DFT results

At the r2SCAN on HSE06 geometries level, Y on Al's site next to interstitial H in α-Al2O3 in R-3c (charge 0, spin 1/2, about C1 symmetry, nucleus: O with 3 Al at 1.87 to 1.94 Å, 1 H at 2.03 Å and 1 Y at 2.29 Å, 2.03 Å from the atom with the most spin) (remark: this charge is never the stable one; in a test radical the isotropic part was over 25% off the all-electron value) shows an isotropic part of the ¹⁷O hyperfine tensor of -50.1 MHz and an A_dip(¹⁷O) (A∥ = A_iso + 2A_dip) of -12.3 MHz.

At the HSE06 hybrid DFT level, Lu on Hf's site next to Ti on Hf's site in monoclinic HfO2 in P21/c (charge +2, spin 3/2, about C1 symmetry, nucleus: O with 1 Ti at 1.83 Å, 1 Lu at 2.27 Å and 1 Hf at 2.32 Å, 2.55 Å from the atom with the most spin) shows an isotropic part of the ¹⁷O hyperfine tensor of -11.5 MHz, an A_dip(¹⁷O) (A∥ = A_iso + 2A_dip) of 5.53 MHz, a N↑ − N↓ in the atom's Voronoi cell of 0.193 electrons, a local s-channel spin population (PAW-sphere projection) of 0.006 electrons and an atomic p spin population ρp (PAW sphere) of 0.173 electrons.

According to DD-PBE0 on HSE06 geometries, cobalt substituting for magnesium (Co_Mg) in periclase (magnesium monoxide) (charge +2, spin 1/2, about D3d symmetry, nucleus: O with 1 Co at 1.92 Å and 5 Mg at 2.13 to 2.36 Å, 1.92 Å from the atom with the most spin, mean of 6 alike) has an isotropic part of the ¹⁷O hyperfine tensor of -1.90 MHz, an A_dip(¹⁷O) (A∥ = A_iso + 2A_dip) of 11.6 MHz, an e²qQ/h for ¹⁷O of -6.65 MHz and a N↑ − N↓ in the atom's Voronoi cell of -0.051 electrons.

According to PBEsol on HSE06 geometries, P on Si's site next to interstitial H in ZrSiO4 in I41/amd (charge -1, spin 1/2, about C1 symmetry, nucleus: O with 1 Si at 1.61 Å and 2 Zr at 2.19 to 2.20 Å, 2.2 Å from the atom with the most spin) (remark: this charge is never the stable one) has an isotropic part of the ¹⁷O hyperfine tensor of 4.69 MHz, an A_dip(¹⁷O) (A∥ = A_iso + 2A_dip) of -1.03 MHz and a N↑ − N↓ in the atom's Voronoi cell of 0.027 electrons.